First-principles data

Calculations on rhombohedral Bi (01-15) [R-3m, rhombohedral] with r2SCAN yield a surface energy γ of 0.3 J/m^2. Measurements on Bi (phase not stated) find a mean surface energy of 0.5 J/m² (513 K).

Calculations on MgMn8Si10O30 (001) [P1, triclinic] with r2SCAN+U yield an anion-site hydrogen adsorption energy ΔE_ads of -1.07 eV.